Simulation summary

With RPBE//rev-vdW-DF2, we obtain for the reaction MoO2Br2* → MoOBr2* + O* on Mo(110) precovered with 5.3 Br per nm² (1.12 nm² cell) (remark: the saddle has no imaginary mode on a rigid slab; the layer rearranges into a higher form than its reference, and a lower one may exist; the top lies below the separated reactants or products) an Ea,app (from the gas-phase reactant) of -1.00 eV and a change in transition-state energy from the clean surface, with both energies relative to the gas of 1.97 eV.